Simulation summary

Task: estimate the r2SCAN-L result for Co2Pt in P-3m1.
Answer: net magnetic moment μ 1.28 Bohr magnetons per atom

Q: What does PBEsol give for AlMn in P4/mmm, no. 123 (biaxially strained by +2.4% in the (001) plane) (remark: not the ground state)?
A: The net magnetic moment μ is 0.00 Bohr magnetons per atom.

Q: What does r2SCAN+rVV10 give for Ra2LaOsO6 in Fm-3m, no. 225 (biaxially strained by +3% in the (001) plane)?
A: The net magnetic moment μ is 0.30 Bohr magnetons per atom.

Task: estimate the MS-PBEl result for Sc5Co4Sb in P4/mmm, no. 123 (FM).
Answer: net magnetic moment μ 0.13 Bohr magnetons per atom

Task: estimate the PBEsol result for CsVAs2O7 in C2, no. 5 (+4.5% biaxial strain in (010), no Poisson relaxation).
Answer: net magnetic moment μ 0.18 Bohr magnetons per atom

Q: What does r2SCAN give for CdCrF6 in R-3, no. 148?
A: The net magnetic moment μ is 0.25 Bohr magnetons per atom.

Task: estimate the PBEsol+SOC result for Ba2MnO3 in P-3m1 (at 4 GPa).
Answer: net magnetic moment μ 0.83 Bohr magnetons per atom

Q: What does PBEsol+U give for SrFeBi2O6 in R3 (+3% uniaxial strain along [0001])?
A: The net magnetic moment μ is 0.40 Bohr magnetons per atom.

Task: estimate the PBEsol result for MnCo4Ni in P2/m, no. 10 (at the lattice parameters of MnCo4Pd).
Answer: net magnetic moment μ 1.74 Bohr magnetons per atom

Q: What does mBEEF give for FeAsO4 in C2, no. 5?
A: The net magnetic moment μ is 0.00 Bohr magnetons per atom.

Task: estimate the LDA result for FeCoNi6 in P4/mmm, no. 123.
Answer: net magnetic moment μ 0.99 Bohr magnetons per atom

Q: What does HSE06 give for NiFe3O6 in Cmmm, no. 65 (remark: not the ground state)?
A: The net magnetic moment μ is 0.80 Bohr magnetons per atom.

Task: estimate the PBEsol+U result for SrBiFeNbO6 in R3, no. 146 (biaxially strained by -2.25% in the (0001) plane).
Answer: net magnetic moment μ 0.40 Bohr magnetons per atom

Task: estimate the OFR2 result for Fe2CoNiGe8 in Immm (+1.6% biaxial strain in the (010) plane).
Answer: net magnetic moment μ 0.11 Bohr magnetons per atom

Task: estimate the HSE06 result for FeIr6Cu in P4/mmm, no. 123 (uniaxial [110] strain of -2.4%).
Answer: net magnetic moment μ 0.75 Bohr magnetons per atom

Q: What does r2SCAN-L give for Fe6InSi in P-6m2?
A: The net magnetic moment μ is 1.71 Bohr magnetons per atom.